First-principles data

formula	symmetry	theory	result
orthorhombic CdMg2TeSe2	Cmc2_1	r2SCAN+rVV10	bulk modulus 47 GPa
tetragonal WPbLiF8	I-4	r2SCAN+U	net moment 0.1 μB/atom